Within r²SCAN, Zr3AlC (space group Pm-3m) is found to have a softest optical mode frequency at q = 0 (negative if unstable) of 165.6 cm-1.